[GW (G0W0@PBE)] Ga3P2As (P3m1): theoretical band gap Eg = 1.8 eV
[GGA-PBEsol] Pb4Se3S (Pm-3m): volume per atom = 28 Å^3/atom